{"formula": "Sn₄Co₃", "sg": "R-3m", "case": "neutral Co monovacancy (next to 1 Co and 7 Sn), 28-atom supercell, Sn-rich conditions", "xc": "PBEsol", "E_f [eV]": 0.36}
{"formula": "Mo₃NbTi₂", "sg": "Amm2", "xc": "PBEsol", "atomic volume [Å³/atom]": 15.8}
{"formula": "Au₂Nb", "sg": "P6/mmm", "case": "Bi dopant on a Nb site, substituted fraction x = 1/9", "xc": "r²SCAN+rVV10", "remark": "doubtful", "substitutional energy [eV]": 2.06}
{"formula": "Pt2Ag3", "sg": "R-3m", "case": "Cd substituting for Ag (next to 6 Ag and 6 Pt), 1 in 21", "xc": "PBEsol", "near-Fermi-level density of states (DOS, window half-width ≈ 0.4 eV) [states/eV per atom]": 0.387}
{"formula": "MoTi₂HfN₄", "sg": "P-3m1", "case": "neutral N monovacancy (next to 3 Mo and 3 Ti), vs. pure elements, 32 atoms/cell", "xc": "PET-OMat-S (machine-learned potential)", "E_f [eV]": 2.86}
{"formula": "Zn₂Au₂Mg₃", "sg": "Cmmm", "case": "neutral Au-on-Zn antisite, periodic cell with 28 atoms", "xc": "r2SCAN", "remark": "doubtful", "near-Fermi-level density of states (DOS, window half-width ≈ 0.4 eV) [states/eV per atom]": 0.255}
{"formula": "Fe₇Zr₆", "sg": "R-3m", "xc": "PET-OMat-S (machine-learned potential)", "remark": "without LO-TO splitting", "highest Γ-point phonon frequency [cm⁻¹]": 270}
{"formula": "(11-20)-oriented Co₂RhLa₆ surface", "sg": "P-31m", "case": "10.4-Å-thick slab", "xc": "r2SCAN", "workfunction [eV]": 2.55}